r²SCAN predicts that ZnGaAlS4 (I-4) (at 600 K) has a grain-interior phonon thermal conductivity parallel to a at 100 nm grain size of 3.0 W/m-K, a lattice thermal conductivity along the b axis within a single 100 nm grain of 3.0 W/m-K and a κ_L along c in a single 100 nm grain of 3.9 W/m-K.